Calculated properties

Task: estimate the r2SCAN result for PdSi₃P₂ (No. 1) (remark: signs depend on the cell's orientation).
Answer: piezoelectric charge constant (d31) -0.7 pC/N, piezoelectric charge constant (d32) -0.8 pC/N, piezoelectric charge constant (d33) 1.8 pC/N, piezoelectric charge constant (d34) -4.3 pC/N, piezoelectric charge constant (d35) -0.2 pC/N and piezoelectric charge constant (d36) -0.6 pC/N

Task: estimate the r2SCAN result for Ti₃CaO₇ (No. 62).
Answer: average vibrational frequency of the calcium atoms 209 1/cm, average vibrational frequency of the titanium atoms 355 1/cm and average vibrational frequency of the oxygen atoms 437 1/cm